DFT results

* ordered Ge₀.₂₅Si₀.₇₅O₂ (#5), -2.25% biaxial strain in the (001) plane: PET-OMat-S+D3(BJ) (machine-learned potential) mean atomic volume 13.4 Å³ per atom